RPBE//rev-vdW-DF2 gives Hf(cyclo[CCHCHCHCH])(N(CH3)2)3 adsorbed on Si-terminated HfSi(210) (axes b < c < a) (remark: the same calculation in rev-vdW-DF2 missed its lab check; an adsorbate's ring lies on the surface, and has nearly left its metal) a ΔE_form (ref. Hf(s), CH4(g), NH3(g), H2(g)) of 11.63 eV.
HISS gives interstitial W in monoclinic HfO2 (P21/c) (net spin 1 μB at charge -3 and 0 μB at charge -4) (remark: one charge is never the lowest (negative U); the host also self-traps holes; such values missed their lab check) an emission linewidth at 0 K for hole capture by the -4 charge state of 0.38 eV.